Task: estimate the PBEsol+SOC result for Cd at the Zn position in SrAu<sub>2</sub>Zn<sub>2</sub> intermetallic (space group I4/mmm, no. 139) (25% Cd substitution).
Answer: DOS near E<sub>F</sub> (about ±0.4 eV) 0.412 states/eV per atom

Task: estimate the DFT-HSE06 result for a neutral Te-site vacancy (site 2 of 2) in ordered CdS<sub>0.2</sub>Te<sub>0.8</sub> (space group I-4m2, no. 119) (30-site supercell, all Δμ = 0 relative to the elemental phases) (remark: doubtful: it includes the strain energy of another functional's geometry).
Answer: E<sub>f</sub> 2.95 eV

Task: estimate the DFT-PBEsol result for the (11-20) face of lithium uranium oxide LiUO<sub>3</sub> (space group R3c, no. 161) (d<sub>slab</sub> = 8.1 Å).
Answer: ionisation energy 3.49 eV

Q: What does DFT-HSE06 give for the (010) face of cadmium mercury zinc telluride CdHgZn<sub>2</sub>Te<sub>4</sub> (space group Cm, no. 8) (d<sub>slab</sub> = 4.4 Å)?
A: The CBM depth below vacuum is 3.00 eV.

Task: estimate the DFT (LDA) result for a (100)-oriented slab of V<sub>3</sub>Ga<sub>2</sub> intermetallic (thickness ~10 Å, In replacing the outermost Ga atoms).
Answer: DOS near E<sub>F</sub> (about ±0.2 eV) 0.842 states/eV per atom

Q: What does DFT-HSE06 give for a neutral Pb-site vacancy in SnPb<sub>2</sub>Se<sub>2</sub>Te (space group P-3m1, no. 164) (24-site supercell, all Δμ = 0 relative to the elemental phases) (remark: doubtful: it includes the strain energy of another functional's geometry)?
A: The E<sub>f</sub> is 1.35 eV.

Task: estimate the DFT-PBEsol result for Ir2Ni10Cu3Au (space group Pmmm) (remark: doubtful).
Answer: spin polarization P close to the Fermi level -14.56 % and largest single-site spin moment (m<sub>max</sub>) 0.208 μB

Q: What does DFT-PBEsol give for Cl at the O position (6-fold site) in barium lanthanum palladium oxide BaLa<sub>2</sub>PdO<sub>5</sub> (space group P4/mbm, no. 127) (substituted fraction x = 1/20)?
A: The total magnetization of the cell is 1 μB and the largest single-site spin moment (m<sub>max</sub>) is 0.552 μB.

Task: estimate the DFT-PBEsol result for the (110) face of cesium silver rhodium fluoride Cs<sub>2</sub>AgRhF<sub>6</sub> (space group Fm-3m, no. 225) (d<sub>slab</sub> = 9.3 Å).
Answer: CBM depth below vacuum 4.42 eV

Task: estimate the PET-OMat-S (machine-learned potential) result for Fe5Ni4Ir2Ga (space group P1).
Answer: modulus of rigidity (Hill average) 71.50 GPa, Hill-averaged Young's modulus 188.8 GPa, maximum zone-centre vibrational frequency of the computational cell 270.6 cm⁻¹, ΔE<sub>mix</sub> vs. C2/m Fe<sub>5</sub>Ni<sub>6</sub>Ga and C2/m Fe<sub>5</sub>Ir<sub>6</sub>Ga 0.796 meV/atom, Poisson's ratio (Hill) 0.320 and longitudinal sound velocity v<sub>l</sub> (polycrystalline) 4.955 km s⁻¹

Task: estimate the DFT (LDA) result for As at the N position (site 4 of 4) in yttrium scandium nitride YSc<sub>6</sub>N<sub>7</sub> (space group Immm, no. 71) (substituted fraction x = 1/14) (remark: doubtful: it includes the strain energy of another functional's geometry).
Answer: substitution energy E<sub>sub</sub> 4.55 eV

Task: estimate the MACE-MPA-0+D3(BJ) (machine-learned potential) result for the cesium gold arsenide CsAu<sub>2</sub>As (space group Cmcm, no. 63).
Answer: formation enthalpy -0.24 eV per atom

Task: estimate the DFT-r2SCAN result for Ge substituting for In (site 1 of 4) in In8P7As (space group Pmmm) (1 in 16).
Answer: DOS near E<sub>F</sub> (about ±0.4 eV) 0.438 states/eV per atom

Task: estimate the DFT-HSE06 result for Cd<sub>3</sub>Mg<sub>2</sub>Se<sub>2</sub>Te<sub>3</sub> (100) (space group Imm2, no. 44) (d<sub>slab</sub> = 6.7 Å).
Answer: average nearest-neighbour interatomic distance 2.667 Å, height difference between the highest and lowest nuclei in the film 4.997 Å and shortest interatomic contact 2.540 Å

Task: estimate the HSE12 result for a (100)-oriented slab of V<sub>4</sub>Rh<sub>5</sub> intermetallic (film thickness ~8 Å, {110}-oriented with respect to the parent cubic axes).
Answer: calculated band gap 0.00 eV

Task: estimate the TASK result for a (100)-oriented slab of CsHSe (film thickness ~10 Å, plane indexed on the ordered lattice) (remark: doubtful: the result may have an error that comes from the set-up or the analysis).
Answer: calculated band gap 4.18 eV